DFT results

1. hafnium(IV) oxide [Pca21], substitutional carbon on the oxygen site complexed with substitutional carbon on the oxygen site (C_{O}–C_{O}), charge -1, spin 1/2, on the O site with 4 Hf at a mean 2.18 Å and the O site with 4 Hf at a mean 2.18 Å, about C1 symmetry, nucleus: Hf with 6 O at 2.05 to 2.42 Å and 1 C at 2.52 Å, 2.52 Å from the atom with the most spin: HSE06 hybrid DFT (remark: hardly checked against measurements for such a metal; the electron may be partly the host's own; the orbital term is left out, and may be large; the isotropic part lacks core polarization) principal ¹⁷⁷Hf hyperfine value (smallest in size) 43.9 MHz, principal ¹⁷⁷Hf hyperfine value (middle in size) 46.0 MHz, principal ¹⁷⁷Hf hyperfine value (largest in size) 63.9 MHz
2. hafnium zirconate [Pc], substitutional scandium on the hafnium site (Sc_{Hf}), polar orthorhombic phase, Hf and Zr in alternate (001) planes, charge +1, spin 1, about C1 symmetry, nucleus: Hf with 7 O at 2.02 to 2.25 Å, 2.25 Å from the atom with the most spin: HSE06 hybrid DFT (remark: a lower, rearranged state exists; the isotropic part lacks core polarization) principal ¹⁷⁷Hf hyperfine value (smallest in size) -6.95 MHz, principal ¹⁷⁷Hf hyperfine value (middle in size) -7.68 MHz, principal ¹⁷⁷Hf hyperfine value (largest in size) -8.35 MHz
3. HfSiO4 [I41/amd], B on Si's site next to P on Si's site, charge +1, spin 1/2, about Cs symmetry, nucleus: Hf with 8 O at 2.06 to 2.32 Å, 2.32 Å from the atom with the most spin: HSE06 hybrid DFT (remark: the isotropic part lacks core polarization) principal ¹⁷⁷Hf hyperfine value (smallest in size) -10.0 MHz, principal ¹⁷⁷Hf hyperfine value (middle in size) -10.0 MHz, principal ¹⁷⁷Hf hyperfine value (largest in size) -12.1 MHz
4. α-quartz silicon(IV) oxide [P3221], substitutional tin on the silicon site complexed with substitutional hafnium on the silicon site (Sn_{Si}–Hf_{Si}), charge +1, spin 1/2, about C1 symmetry, nucleus: Hf with 6 O at 1.89 to 2.76 Å, part of the defect, 2.28 Å from the atom with the most spin: HSE06 hybrid DFT (remark: the isotropic part lacks core polarization) principal ¹⁷⁷Hf hyperfine value (smallest in size) -19.9 MHz, principal ¹⁷⁷Hf hyperfine value (middle in size) -20.1 MHz, principal ¹⁷⁷Hf hyperfine value (largest in size) -21.1 MHz